Simulation summary

Task: estimate the a collision-limit estimate on PBE0-D3(BJ) with Lindemann falloff result for the gas-phase reaction N(CH3)3 → N(CH3)2 + CH3 (remark: not checked against measurements).
Answer: log10 of the upper limit to the rate constant in s⁻¹ at 300 °C in 100 Pa of N₂ -9.0